Calculated properties

| compound | space group | system | theory | remark | defect formation energy [eV] |
|---|---|---|---|---|---|
| C3 Hf6 N2 O1 | P-1, No. 2 | neutral vacant Hf site (next to 3 C and 3 N), 36-atom simulation cell, with respect to the elemental phases | DFT-HSE06 | doubtful: it includes the strain energy of another functional's geometry | 4.6 |
| Mo4NiCuAl10 intermetallic | Pmmm, No. 47 | neutral Mo antisite on the Al site (next to 8 Al and 4 Mo), 32-atom simulation cell, with respect to the elemental phases | DFT-r2SCAN | - | 1.3 |